{"formula": "La5YO9", "sg": "No. 156", "case": "point defect V(La)⁰ (site 2 of 5), 45-atom cell", "xc": "PBEsol", "calculated largest E_g near the Fermi energy [eV]": 3.851, "calculated highest occupied to lowest unoccupied eigenvalue gap [eV]": 0.000}